Calculated properties

rhombohedral ordered Mg0.5Hg0.5S [No. 166], neutral Mg-on-Hg antisite defect (Mg_Hg), 28-atom supercell | r2SCAN | average outward relaxation of the first-neighbor shell around the defect: -0.061 Å | maximum host-atom displacement: 0.061 Å
triclinic magnesium titanate (MgTiO3) [No. 2], (100)-oriented surface, film thickness 5.0 Å | HSE06 | E_vac − E_VBM: 6.8 eV
trigonal ordered Ba0.5Sr0.5 [No. 164], (10-10)-oriented surface, film thickness 14.7 Å | HSE06 (remark: doubtful: it includes the strain energy of another functional's geometry) | surface energy σ: 0.3 J/m²
tetragonal Nb6WPt [No. 139], neutral Pt-on-W antisite defect (Pt_W), vs. pure elements, 32 atoms/cell | HSE06 (remark: doubtful: it includes the strain energy of another functional's geometry) | E_f: -1.3 eV
Au6Cu5 [Immm], (001) surface, 11.8 Å film | r2SCAN | WF: 4.9 eV
monoclinic KCdFCl2 [No. 11] | optB86b-vdW | calculated widest gap in the density of states around E_F: 3.839 eV | calculated occupied-unoccupied gap: 3.839 eV
C15 ZrMo2 [Fd-3m], V substituting for Zr, 1 in 8 | r2SCAN | energy of substitution: 1.6 eV
monoclinic ordered CsBr0.6I0.4 [No. 12], neutral F in an interstitial position (F_i), 30-atom supercell | HSE06 | M_tot per cell: 1 μ_B | maximum spin magnetic moment on a single atom: 0.217 μ_B